Computed values

formula  symmetry  theory  heat of formation [eV/atom]
tetragonal K2Ni2O3  P43212  PBE+U  -1.16
Co2AuSn  P4/mmm  PBEsol  0.08